DFT results

[DD-r²SCANH with spin-orbit coupling] CaSb2O4 in C2/m: calculated bandgap energy = 4.46 eV
[HSE] LiSnP in R-3m: calculated bandgap energy = 0.00 eV